Calculated properties

compound, space group, case, theory, remark, magnetization M [μ_B/atom]
Ga₃Fe₂, "P3̄m1, no. 164", -, TASK, -, 0.9
Fe3CoNi4, C2/m, -, PBEsol, doubtful, 1.5
zircon VGdO₄, -, -0.75% (100) biaxial strain, HSE06, -, 1.2
InCoRuV, "P4mm, no. 99", -, mBEEF, -, 0.3